## PdCu7 (Fm-3m)
Meep, on r2SCAN results
image contrast of the mask's dense lines: 94.3 %
reticle-induced offset in best focus between two pitches: 12.2 nm

## Hf2ZrPb (Cmcm)
Meep, on r2SCAN results
image contrast of the mask's dense lines: 92.5 %
reticle-induced offset in best focus between two pitches: 9.0 nm

## Ca2Au3In5 (Cmc21)
Meep, on r2SCAN+rVV10 results
image contrast of the mask's dense lines: 94.3 %
reticle-induced offset in best focus between two pitches: 16.0 nm

## La6N5 (C2/m)
Meep, on r2SCAN results
image contrast of the mask's dense lines: 100 %
reticle-induced offset in best focus between two pitches: 9.7 nm

## Mn3Fe (Pmmm)
Meep, on r2SCAN results
image contrast of the mask's dense lines: 94.0 %
reticle-induced offset in best focus between two pitches: 10.0 nm

## BaGdPd2P2 (P63/mmc)
Meep, on r2SCAN results
image contrast of the mask's dense lines: 97.6 %
reticle-induced offset in best focus between two pitches: 6.4 nm

## Ca2PrZn (I4/mmm)
Meep, on r2SCAN+rVV10 results
image contrast of the mask's dense lines: 93.9 %
reticle-induced offset in best focus between two pitches: 12.6 nm

## C15 ZrZn2
Meep, on r2SCAN results
image contrast of the mask's dense lines: 90.6 %
reticle-induced offset in best focus between two pitches: 10.9 nm

## GdIrGa5 (P4/mmm)
Meep, on r2SCAN results
image contrast of the mask's dense lines: 93.2 %
reticle-induced offset in best focus between two pitches: 9.8 nm

## Mg2CoIr5B2 (P4/mbm)
Meep, on r2SCAN results
image contrast of the mask's dense lines: 96.1 %
reticle-induced offset in best focus between two pitches: 6.1 nm

## Gd2In5 (Cmmm)
Meep, on r2SCAN results
image contrast of the mask's dense lines: 92.8 %
reticle-induced offset in best focus between two pitches: 15.6 nm

## PmMgIn2 (Fm-3m)
Meep, on r2SCAN+rVV10 results
image contrast of the mask's dense lines: 93.8 %
reticle-induced offset in best focus between two pitches: 17.6 nm